{"formula": "In3AlN4", "sg": "P3m1, no. 156", "xc": "HSEsol", "calculated widest gap near the Fermi level [eV]": 0.920, "calculated gap between filled and empty levels [eV]": 0.920}
{"formula": "orthorhombic antiperovskite Ba3SiO", "case": "neutral Cu_i, simulation box of 40 atoms", "xc": "vdW-DF-C09", "remark": "doubtful", "net spin moment of the cell [μB]": 0.000, "largest spin moment on one atom [μB]": 0.000}
{"formula": "InGa4Sb5", "sg": "I-4", "xc": "HISS+SOC", "calculated band gap [eV]": 0.66}
{"formula": "CuAg3P4Se4", "sg": "Pm, no. 6", "xc": "GGA-PBEsol", "energy of mixing from CuPSe and AgPSe in the Pnma structure [meV/atom]": 6.939}
{"formula": "Zr3Ta5C8", "sg": "C2/m, no. 12", "xc": "GGA-PBEsol", "density of states within about 0.4 eV of the Fermi level [states/eV per atom]": 0.276}
{"formula": "(11-20)-oriented SrLaIr2Ga2 surface", "sg": "P-3m1, no. 164", "case": "6.4 Å thick layer", "xc": "r2SCAN+rVV10+SOC", "density of states within about 0.2 eV of the Fermi level [states/eV per atom]": 0.604}
{"formula": "Ca4La3YIr4Zn4", "sg": "C2, no. 5", "xc": "HSE", "calculated band gap [eV]": 0.00}
{"formula": "Sr2UAg2S5", "sg": "C2/m, no. 12", "xc": "GGA-PBEsol", "magnetic moment [μB/atom]": 0.20}
{"formula": "Heusler MnCo2Si", "case": "Ca_Mn, 1 out of 8", "xc": "r²SCAN", "substitution energy [eV]": 3.10}
{"formula": "VCrB2", "sg": "Amm2, no. 38", "case": "neutral Vac_V, relative to the pure elements, supercell of 28 atoms", "xc": "GGA-PBEsol", "formation energy [eV]": 3.81}
{"formula": "Pd5AuCu2", "sg": "I4/mmm, no. 139", "xc": "HSE", "density of states within about 0.4 eV of the Fermi level [states/eV per atom]": 0.571}
{"formula": "palladium", "case": "Cu_Pd, 1 out of 27", "xc": "r²SCAN", "density of states within about 0.4 eV of the Fermi level [states/eV per atom]": 1.659}
{"formula": "ScSeCl", "sg": "Pmmn, no. 59", "case": "isolated sheet, thickness of 2 layers", "xc": "HSE06+D3", "mean distance to the nearest neighbour [Å]": 2.566, "height between the outermost atoms [Å]": 13.14, "mean spacing of the layers [Å]": 7.636}
{"formula": "cubic cadmium peroxide", "case": "F_O, 1 out of 16", "xc": "GGA-PBEsol", "substitution energy [eV]": -1.62}
{"formula": "Pd5AuAs", "sg": "P4/mmm, no. 123", "case": "neutral V_Au, simulation box of 28 atoms", "xc": "r²SCAN", "mean outward shift of the defect site's first shell of neighbours [Å]": -0.030, "largest shift of a host atom [Å]": 0.056}
{"formula": "AgP3O8", "sg": "C2/m, no. 12", "xc": "HISS", "calculated band gap [eV]": 6.02}
{"formula": "Pd3Te2", "sg": "Cmcm, no. 63", "xc": "DFT-LDA", "density of states within about 0.2 eV of the Fermi level [states/eV per atom]": 0.604}
{"formula": "Zn2NI", "sg": "Pnma, no. 62", "case": "Br_I, 1 out of 8", "xc": "GW (G0W0 from r2SCAN)", "calculated widest gap near the Fermi level [eV]": 3.123, "calculated gap between filled and empty levels [eV]": 3.123}
{"formula": "(110)-oriented Na2AgCl3 surface", "sg": "I4/mmm, no. 139", "case": "11.1 Å thick layer", "xc": "AM05", "surface energy [J/m2]": 0.14}
{"formula": "ScPt2Sn", "sg": "P6_3/mmc, no. 194", "xc": "r²SCAN", "density of states within about 0.4 eV of the Fermi level [states/eV per atom]": 0.393}
{"formula": "(11-20)-oriented HfZrBiSb surface", "sg": "P-3m1, no. 164", "case": "4.1 Å thick layer", "xc": "DFT-LDA", "work function [eV]": 4.54}
{"formula": "MoPd4", "sg": "I4/m", "xc": "GGA-PBEsol", "density of states within about 0.4 eV of the Fermi level [states/eV per atom]": 0.787}
{"formula": "TlCu2InCl6", "sg": "R-3", "case": "Ti substituting for In, 1 in 4", "xc": "GGA-PBEsol", "net spin moment of the cell [μB]": 1, "largest spin moment on one atom [μB]": 0.844}
{"formula": "(11-20)-oriented Y4RuCu2Zn surface", "sg": "R-3m, no. 166", "case": "12.2 Å thick layer", "xc": "HSE", "density of states within about 0.2 eV of the Fermi level [states/eV per atom]": 0.572}